{"compound": "tetragonal Mg3RhAg2", "space_group": "P4/mmm, tetragonal", "system": "(110) surface, 11.2 Å thin film", "method": "WC", "remark": "doubtful: it includes the strain energy of another functional's geometry", "surface energy [J/m2]": 1.33}
{"compound": "tetragonal CaAuAl", "space_group": "P4/nmm, tetragonal", "system": "(100) surface, 15.0 Å thin film", "method": "DFT (r2SCAN)", "surface energy [J/m2]": 1.01}
{"compound": "orthorhombic CaRhBi", "space_group": "Pnma, orthorhombic", "system": "(100) surface, 10.9 Å thin film", "method": "DFT (r2SCAN)", "surface energy [J/m2]": 0.80}
{"compound": "tetragonal Hf4MnRh3", "space_group": "P4/mmm, tetragonal", "system": "(110) surface, 9.1 Å thin film", "method": "hybrid DFT (HSE06)", "remark": "doubtful: it includes the strain energy of another functional's geometry", "surface energy [J/m2]": 1.86}
{"compound": "C40 VSi2", "space_group": "P6222", "system": "(11-20) surface, 5.3 Å film", "method": "DFT (r2SCAN)", "surface energy [J/m2]": 2.31}
{"compound": "L12 MnPt3", "space_group": "Pm-3m", "system": "(311) surface, 7.0 Å film", "method": "DFT (r2SCAN)", "remark": "doubtful: it includes the strain energy of another functional's geometry", "surface energy [J/m2]": 2.16}
{"compound": "rhombohedral CaPd3Au2", "space_group": "R-3m, rhombohedral", "system": "(0001) surface, 21.0 Å thin film", "method": "DFT (r2SCAN)", "surface energy [J/m2]": 1.10}
{"compound": "tetragonal CrSi", "space_group": "P4/nmm, tetragonal", "system": "(001) surface, 10.3 Å thin film", "method": "DFT (PBEsol)", "surface energy [J/m2]": 3.87}
{"compound": "tetragonal Mo5Ir4Rh", "space_group": "P4/mmm, tetragonal", "system": "(110) surface, 7.7 Å thin film", "method": "PET-OMAD-S (machine-learned potential)", "surface energy [J/m2]": 3.14}
{"compound": "tetragonal CaYRh2", "space_group": "P4/mmm, tetragonal", "system": "(110) surface, 7.1 Å thin film", "method": "HSE03", "remark": "doubtful: it includes the strain energy of another functional's geometry", "surface energy [J/m2]": 1.25}
{"compound": "tetragonal PdCuAsO", "space_group": "P4/nmm, tetragonal", "system": "(100) surface, 3.9 Å thin film", "method": "DFT (r2SCAN)", "surface energy [J/m2]": 0.61}
{"compound": "tetragonal WMo4Si3", "space_group": "I4/mcm, tetragonal", "system": "(101) surface, 10.9 Å thin film", "method": "PET-OMat-S (machine-learned potential)", "surface energy [J/m2]": 2.28}
{"compound": "tetragonal LaCoPdSb2", "space_group": "P4/nmm, tetragonal", "system": "(110) surface, 9.0 Å thin film", "method": "hybrid DFT (HSE06)", "remark": "doubtful: it includes the strain energy of another functional's geometry", "surface energy [J/m2]": 1.06}
{"compound": "rhombohedral CaLaAsSe", "space_group": "R3m, rhombohedral", "system": "(11-20) surface, 12.8 Å thin film", "method": "optB88-vdW", "remark": "doubtful: it includes the strain energy of another functional's geometry", "surface energy [J/m2]": 1.13}
{"compound": "tetragonal Na3SbS4", "space_group": "P-42_1c, tetragonal", "system": "(100) surface, 10.6 Å thin film", "method": "DFT (r2SCAN)", "surface energy [J/m2]": 0.28}
{"compound": "rhombohedral In8GaSn6", "space_group": "R-3, rhombohedral", "system": "(10-11) surface, 13.6 Å thin film", "method": "DFT (LDA)", "remark": "doubtful: it includes the strain energy of another functional's geometry", "surface energy [J/m2]": 0.48}
{"compound": "Cs2CaClI3", "space_group": "Immm", "system": "(100) surface, 10.7 Å film", "method": "mBEEF", "remark": "doubtful: it includes the strain energy of another functional's geometry", "surface energy [J/m2]": 0.19}
{"compound": "hexagonal Ca2VIr3", "space_group": "P6_3/mmc, hexagonal", "system": "(10-10) surface, 4.7 Å thin film", "method": "DFT (r2SCAN)", "surface energy [J/m2]": 1.57}
{"compound": "SrCu2In5", "space_group": "C2/m", "system": "(001) surface, 12.1 Å film", "method": "hybrid DFT (HSE06)", "remark": "doubtful: it includes the strain energy of another functional's geometry", "surface energy [J/m2]": 0.68}
{"compound": "tetragonal Hf2MnB2", "space_group": "P4/mbm, tetragonal", "system": "(101) surface, 8.7 Å thin film", "method": "DFT (PBEsol)", "surface energy [J/m2]": 3.44}
{"compound": "trigonal Nb2C", "space_group": "P-3m1, trigonal", "system": "(11-20) surface, 4.7 Å thin film", "method": "DFT (PBEsol)", "surface energy [J/m2]": 3.25}
{"compound": "Ti3Ru2Pt", "space_group": "P4/mmm", "system": "(110) surface, 6.6 Å film", "method": "DFT (r2SCAN)", "surface energy [J/m2]": 2.06}
{"compound": "tetragonal MgPtIn", "space_group": "I4mm, tetragonal", "system": "(100) surface, 8.7 Å thin film", "method": "r2SCAN+SOC", "surface energy [J/m2]": 1.23}
{"compound": "BaCaAsF", "space_group": "P4/nmm", "system": "(100) surface, 9.4 Å film", "method": "SevenNet-l3i5+D3(BJ) (machine-learned potential)", "surface energy [J/m2]": 0.53}